crystal	space group	theory	result
CaLaRhGa	Amm2	r2SCAN	resistivity times mean free path along worst axis 29.5 ×10⁻¹⁶ Ω m²
Ca4NiO6	R-3c	r²SCAN+U	electron mass (in the ab plane) 2.5 m_e; electron mass (along c) 3.1 m_e